DFT results

InTl$_{4}$Br$_{5}$ (space group R-3m)
functional: r2SCAN+rVV10
theoretical density: 7.22 g/cm^3
decomposition energy ΔE$_{d}$ (compound minus competing phases): 10 meV per atom
cohesive energy: 2.85 eV per atom

monoclinic V$_{2}$O$_{3}$
functional: r2SCAN linear response, Monte Carlo
Néel temperature from linear-response theory: 278 K
expt.: Néel temperature = 170 K (monoclinic, approximate; first-order, coincides with monoclinic-corundum structural transition)

ZnPdF6 (space group P21/c)
functional: r2SCAN+rVV10
calculated E$_{g}$ (direct): 2.30 eV

β1-ThK$_{2}$F$_{6}$
functional: r2SCAN0
volume per atom: 15.6 Å³ per atom